When weissbergite (TlSbS2) [P-1] (on the r2SCAN+rVV10 structure) is calculated with LAK (remark: it relaxed far from the starting structure), the theoretical band-gap energy is 1.77 eV. In experiments on it, the band gap is 1.56 eV (300 K, indirect, reflectivity).